GGA-PBEsol gives wurtzite copper(I) iodide a conduction-band effective mass of 0.15 m₀. As measured, CuI (F-43m) has an electron mass of 0.33 m_e (weighted average over directions).
r²SCAN gives AlB2-type zirconium diboride ([11-20] axis strained by +1.6%, remaining dimensions unchanged) a resistivity ρ at 300 K of 5.6 micro-ohm cm. Experiment gives unstrained ZrB2 (AlB2 type, P6/mmm) a resistivity of 9.2 μΩ cm (293 K).